DFT-r2SCAN gives tetragonal LaPt2SnSi in P4/nmm, tetragonal a total DOS at the Fermi energy calculated with SOC of 0.53 per eV per atom. DFT-r2SCAN gives orthorhombic NbVNiPt in Pmmm, orthorhombic a plasma frequency of 5.77 eV, an RMS Fermi velocity of 5.10 ×10⁵ m/s, a resistivity–mean free path product (ρλ) of 8.19 ×10⁻¹⁶ Ω m², a plasma frequency along the direction where it is lowest of 5.69 eV, a plasma frequency along the direction where it is highest of 5.89 eV and a ρ_0λ along the best axis of 7.67 ×10⁻¹⁶ Ω m².